compound	case	method	remark	result
AlH3(N(CH3)3) adsorbed on Rh(111) precovered with 9.9 F per nm²	1.01 nm² cell	rev-vdW-DF2	an adsorbed state may be short-lived; it may split as it lands	closest Al(ads)–Rh(surf) contact 2.42 angstrom; closest H(ads)–Rh(surf) contact 1.64 angstrom; d(Al–N) in the adsorbate 1.94 angstrom; d(C–N) in the adsorbate 1.50 angstrom; d(Al–H) in the adsorbate 1.84 angstrom
AlH(CH3)(ads) on (Al,Rh)-terminated RhAl(110) with CH2CHCH2(ads) already present at 3.0 nm⁻²	A = 1.01 nm²	rev-vdW-DF2	-	closest Al(ads)–Rh(surf) contact 2.39 angstrom; shortest bond from adsorbate Al to surface Al 2.94 angstrom; closest H(ads)–Rh(surf) contact 1.67 angstrom; d(Al–C) in the adsorbate 1.97 angstrom; d(C–H) in the adsorbate 1.10 angstrom; d(Al–H) in the adsorbate 1.94 angstrom